Simulation summary

| Crystal | Symmetry | Method | Result |
|---|---|---|---|
| Ti4CAs2P | P-3m1, trigonal | r²SCAN | number of electrons in occupied 3d states per Ti atom 2.9; titanium 3d band centre (filled states only, Fermi level at zero) -2.54 eV; number of electrons in occupied 2p states per C atom 3.4; carbon 2p band centre (filled states only, Fermi level at zero) -3.06 eV; number of electrons in occupied 4s states per As atom 1.6; arsenic 4s band centre (filled states only, Fermi level at zero) -11.22 eV |
| Cs2TcI5Br | I4mm, tetragonal | r²SCAN+rVV10 | number of electrons in occupied 5p states per Cs atom 6.0; mean energy of the filled cesium 5p states measured from the valence band edge -7.47 eV; number of electrons in occupied 4d states per Tc atom 5.6; mean energy of the filled technetium 4d states measured from the valence band edge -2.95 eV; number of electrons in occupied 5p states per I atom 5.4; mean energy of the filled iodine 5p states measured from the valence band edge -1.66 eV |
| Cs2MnPo2 | Ibam | r²SCAN+rVV10 | number of electrons in occupied 5p states per Cs atom 6.0; mean energy of the filled cesium 5p states measured from the valence band edge -8.74 eV; number of electrons in occupied 3d states per Mn atom 5.4; mean energy of the filled manganese 3d states measured from the valence band edge -2.75 eV; number of electrons in occupied 6p states per Po atom 5.1; mean energy of the filled polonium 6p states measured from the valence band edge -1.20 eV |
| Rb2AlBr5 | I4mm, tetragonal | r²SCAN+rVV10 | number of electrons in occupied 4p states per Rb atom 6.0; mean energy of the filled rubidium 4p states measured from the valence band edge -9.51 eV; number of electrons in occupied 3p states per Al atom 1.6; number of electrons in occupied 4p states per Br atom 5.5; mean energy of the filled bromine 4p states measured from the valence band edge -1.53 eV |
| Sr3Pd2Zn2P4 | P-3m1, trigonal | r²SCAN | number of electrons in occupied 4d states per Pd atom 9.4; palladium 4d band centre (filled states only, Fermi level at zero) -3.08 eV; number of electrons in occupied 3d states per Zn atom 10; zinc 3d band centre (filled states only, Fermi level at zero) -7.04 eV; number of electrons in occupied 3p states per P atom 4.5; phosphorus 3p band centre (filled states only, Fermi level at zero) -2.56 eV |
| ordered Mg1.5Zn4.5Al | Immm, orthorhombic | r²SCAN | number of electrons in occupied 3d states per Zn atom 10; zinc 3d band centre (filled states only, Fermi level at zero) -7.83 eV; number of electrons in occupied 3p states per Al atom 3.5; aluminum 3p band centre (filled states only, Fermi level at zero) -3.79 eV |
| BaSrNiZn | R3m, rhombohedral | r²SCAN+rVV10 | number of electrons in occupied 5p states per Ba atom 6.0; barium 5p band centre (filled states only, Fermi level at zero) -14.21 eV; number of electrons in occupied 3d states per Ni atom 9.2; nickel 3d band centre (filled states only, Fermi level at zero) -1.53 eV; number of electrons in occupied 3d states per Zn atom 10; zinc 3d band centre (filled states only, Fermi level at zero) -7.43 eV |
| barium ferrate(VI) (BaFeO4) | Pnma, orthorhombic | r²SCAN+U | number of electrons in occupied 5p states per Ba atom 5.9; mean energy of the filled barium 5p states measured from the valence band edge -10.36 eV; number of electrons in occupied 3d states per Fe atom 5.7; mean energy of the filled iron 3d states measured from the valence band edge -4.93 eV; number of electrons in occupied 2p states per O atom 4.8; mean energy of the filled oxygen 2p states measured from the valence band edge -2.42 eV |
| Cs2MgSnBr6 | Fm-3m | r²SCAN+rVV10 | number of electrons in occupied 5p states per Cs atom 6.0; mean energy of the filled cesium 5p states measured from the valence band edge -7.52 eV; number of electrons in occupied 5s states per Sn atom 1.9; mean energy of the filled tin 5s states measured from the valence band edge -4.82 eV; number of electrons in occupied 5p states per Sn atom 1.4; number of electrons in occupied 4p states per Br atom 5.6 |
| CuIn3P2S2 | P-4m2, tetragonal | r²SCAN | number of electrons in occupied 3d states per Cu atom 9.8; mean energy of the filled copper 3d states measured from the valence band edge -1.45 eV; number of electrons in occupied 5s states per In atom 1.0; mean energy of the filled indium 5s states measured from the valence band edge -6.79 eV; number of electrons in occupied 5p states per In atom 1.6; number of electrons in occupied 3p states per P atom 3.9 |
| Na4NpSb3Te8 | R-3m, rhombohedral | r²SCAN+rVV10 | number of electrons in occupied 6d states per Np atom 2.0; number of electrons in occupied 5f states per Np atom 4.2; mean energy of the filled neptunium 5f states measured from the valence band edge -0.42 eV; number of electrons in occupied 5s states per Sb atom 2.0; mean energy of the filled antimony 5s states measured from the valence band edge -8.67 eV; number of electrons in occupied 5p states per Sb atom 2.6 |
| Ba4Te3F2 | C2/m, monoclinic | r²SCAN+rVV10 | number of electrons in occupied 2p states per F atom 5.7; mean energy of the filled fluorine 2p states measured from the valence band edge -4.90 eV |
| Mn2Pt9Sb | P4/mmm, tetragonal | r²SCAN | number of electrons in occupied 3d states per Mn atom 5.5; manganese 3d band centre (filled states only, Fermi level at zero) -2.85 eV; number of electrons in occupied 5d states per Pt atom 9.0; platinum 5d band centre (filled states only, Fermi level at zero) -3.44 eV; number of electrons in occupied 5s states per Sb atom 1.7; antimony 5s band centre (filled states only, Fermi level at zero) -10.07 eV |
| L21 Co2MnGa | - | r²SCAN | number of electrons in occupied 3d states per Co atom 7.9; cobalt 3d band centre (filled states only, Fermi level at zero) -1.63 eV; number of electrons in occupied 3d states per Mn atom 5.7; manganese 3d band centre (filled states only, Fermi level at zero) -2.16 eV; number of electrons in occupied 4s states per Ga atom 1.2; gallium 4s band centre (filled states only, Fermi level at zero) -7.47 eV |
| Mg2Co3Sb | R-3m, rhombohedral | r²SCAN | number of electrons in occupied 3d states per Co atom 7.9; cobalt 3d band centre (filled states only, Fermi level at zero) -2.56 eV; number of electrons in occupied 5s states per Sb atom 1.7; antimony 5s band centre (filled states only, Fermi level at zero) -11.16 eV; number of electrons in occupied 5p states per Sb atom 4.1; antimony 5p band centre (filled states only, Fermi level at zero) -5.02 eV |
| Pt6ZnGa8 | R-3, rhombohedral | r²SCAN | number of electrons in occupied 5d states per Pt atom 9.0; platinum 5d band centre (filled states only, Fermi level at zero) -3.98 eV; number of electrons in occupied 3d states per Zn atom 10; zinc 3d band centre (filled states only, Fermi level at zero) -7.60 eV; number of electrons in occupied 4s states per Ga atom 1.1; gallium 4s band centre (filled states only, Fermi level at zero) -7.36 eV |